Computed values

1. Hg<sub>2</sub>Mo<sub>2</sub>O<sub>7</sub> (space group P-1, No. 2): r2SCAN meta-GGA ΔH<sub>f</sub> -1.6 eV atom⁻¹
2. Hf4TiC5 (space group I4/m): r2SCAN meta-GGA ΔH<sub>f</sub> -1.0 eV atom⁻¹
3. Dy2MgSi2 (space group P4/mbm): r2SCAN meta-GGA ΔH<sub>f</sub> -0.8 eV atom⁻¹
4. AgZn<sub>2</sub>AlTe<sub>4</sub> (space group I-4, No. 82): r²SCAN+rVV10 ΔH<sub>f</sub> -0.5 eV atom⁻¹
5. BaSrZnWO<sub>6</sub> (space group F-43m, No. 216): r2SCAN meta-GGA ΔH<sub>f</sub> -2.7 eV atom⁻¹
6. Nd<sub>3</sub>CuSnS<sub>7</sub> (space group P6<sub>3</sub>, No. 173): HSE06 hybrid DFT ΔH<sub>f</sub> -1.6 eV atom⁻¹
7. SrCa2Ag (space group Cmcm): r2SCAN meta-GGA ΔH<sub>f</sub> -0.2 eV atom⁻¹
8. ZnGaAsS (space group R3m): r²SCAN+rVV10 ΔH<sub>f</sub> -0.7 eV atom⁻¹
9. CuHg<sub>2</sub>GaS<sub>4</sub> (space group Cm, No. 8): HSE06 hybrid DFT ΔH<sub>f</sub> -0.4 eV atom⁻¹
10. Ba<sub>2</sub>BiSb<sub>2</sub> (space group Immm, No. 71): r²SCAN+rVV10 ΔH<sub>f</sub> -1.0 eV atom⁻¹
11. beta-Mg3As2 (space group P-3m1): r2SCAN meta-GGA ΔH<sub>f</sub> -0.8 eV atom⁻¹; vs experimental value: Mg3As2 (cubic, Ia-3): formation enthalpy = -421 kJ/mol, or -0.873 eV/atom
12. Cu<sub>3</sub>PSe<sub>3</sub>S (space group Cm, No. 8): r2SCAN meta-GGA ΔH<sub>f</sub> -0.2 eV atom⁻¹
13. Zr<sub>2</sub>Si (dizirconium silicide) (space group I4/mcm, No. 140): r²SCAN+rVV10 ΔH<sub>f</sub> -0.8 eV atom⁻¹; vs experimental value: formation enthalpy = -208.5 kJ/mol, or -0.7203 eV/atom (tetragonal)
14. Cu<sub>2</sub>CoO<sub>4</sub> (space group Fd-3m, No. 227): r²SCAN+U ΔH<sub>f</sub> -0.9 eV atom⁻¹
15. VNi<sub>15</sub>Al<sub>4</sub> (space group P4/m, No. 83): r2SCAN meta-GGA ΔH<sub>f</sub> -0.4 eV atom⁻¹
16. Sillén-type BaBiO<sub>2</sub>Br (space group Cmcm, No. 63): r2SCAN meta-GGA ΔH<sub>f</sub> -2.1 eV atom⁻¹